Within TPSS, CrTi2 (I4/mmm) is found to have a ΔEf of 0.1 eV per atom. Within DFT (PBEsol), IrCeSi (I41md) is found to have a ΔEf of -0.9 eV per atom. HfNbSi2C4 (Pm) (1 + 1 superlattice) was studied in WC (remark: doubtful: it includes the strain energy of another functional's geometry), where its ΔEf equals 0.0 eV per atom. Within RPA@r2SCAN, Ti2CO (P4/mmm) is found to have a ΔEf of -1.8 eV per atom. La4Se3S3 (P-1) (2 + 2 superlattice) was studied in PET-OMat-S (machine-learned potential), where its ΔEf equals -2.1 eV per atom. Within AM05, Pb2Ga2KCs (P4mm) (remark: doubtful: it includes the strain energy of another functional's geometry) is found to have a ΔEf of -0.2 eV per atom. Within BEEF-vdW, Mo2Ta2Nb3 (R-3m) is found to have a ΔEf of -0.1 eV per atom. TiGe (Pnma) was studied in MACE-MPA-0 (machine-learned potential), where its ΔEf equals -0.6 eV per atom. CuZr2AsP (P3m1) (2/2 superlattice) was studied in PET-MAD-S 1.6 (machine-learned potential), where its ΔEf equals -1.1 eV per atom. Cu3NiPd4 (P4/mmm) was studied in DFT (PBEsol), where its ΔEf equals -0.1 eV per atom. Within WC, SnNiCaGe2 (I4mm) (remark: doubtful: it includes the strain energy of another functional's geometry) is found to have a ΔEf of -0.4 eV per atom. Within MS-PBEl, Pd2CaGeSi (P4/nmm) (remark: doubtful: it includes the strain energy of another functional's geometry) is found to have a ΔEf of -0.7 eV per atom. SrBaCs2Sb2 (Pmma) (2/2 superlattice) was studied in DFT (r2SCAN), where its ΔEf equals -1.0 eV per atom. Within PET-MAD-S 1.6 (machine-learned potential), NbMoAs2 (C2) (3 + 3 superlattice) is found to have a ΔEf of -0.5 eV per atom. PdB (Pnma) was studied in PET-OMat-S (machine-learned potential) (remark: doubtful: it relaxed to a cell whose proportions differ from the given one's by over 8%), where its ΔEf equals 0.0 eV per atom. Within DFT (PBEsol), Cu3YP2 (P-3m1) is found to have a ΔEf of -0.6 eV per atom. NbTaBa2O6 (Pmma) (2/2 superlattice) was studied in rSCAN (remark: doubtful: it includes the strain energy of another functional's geometry), where its ΔEf equals -3.2 eV per atom. Within PET-OMat-S (machine-learned potential), Al4Pt3Ni3Co2 (Pc) (2/2 superlattice) is found to have a ΔEf of -0.5 eV per atom. Within r2SCAN+rVV10, Sc4Fe4Si3Ge (Pm) (remark: doubtful: it includes the strain energy of another functional's geometry) is found to have a ΔEf of -0.5 eV per atom. Y4C2SeS (R3m) (2/2 superlattice) was studied in DFT (r2SCAN), where its ΔEf equals -1.4 eV per atom. Within PET-OMAD-S (machine-learned potential), Y3PSb2 (I4/mmm) is found to have a ΔEf of -1.3 eV per atom. CoTaTi (Fmmm) was studied in DFT (r2SCAN), where its ΔEf equals -0.2 eV per atom. Within PET-OMAD-S (machine-learned potential), Al2GaInSb4 (P222) is found to have a ΔEf of 0.0 eV per atom. Within DFT (r2SCAN), Pd3Nb (Pmmn) is found to have a ΔEf of -0.4 eV per atom. Within DFT (r2SCAN), HgCdC2N4 (R-3m) (1/1 superlattice) is found to have a ΔEf of 0.2 eV per atom. Within SevenNet-l3i5 (machine-learned potential), Ba2Sr2AgAuO4F2 (Cm) (2 + 2 superlattice) is found to have a ΔEf of -2.3 eV per atom. Within BEEF-vdW, YLuTa2S8 (P2/m) (2 + 2 superlattice) is found to have a ΔEf of -1.4 eV per atom. Within hybrid DFT (HSE06), Ga3InPNAs2 (Pmm2) (1/1 superlattice) (remark: doubtful: it includes the strain energy of another functional's geometry) is found to have a ΔEf of -0.2 eV per atom. HfTiIr2 (P4/mmm) (1 + 1 superlattice) was studied in SevenNet-l3i5 (machine-learned potential), where its ΔEf equals -0.9 eV per atom. HgInAg6Mg4 (P2/m) (1/1 superlattice) was studied in OFR2 (remark: doubtful: it includes the strain energy of another functional's geometry), where its ΔEf equals -0.2 eV per atom. VTa2 (P4/mmm) was studied in DFT (PBEsol), where its ΔEf equals 0.0 eV per atom. PdNb5 (P4/mmm) was studied in DFT (r2SCAN), where its ΔEf equals -0.1 eV per atom.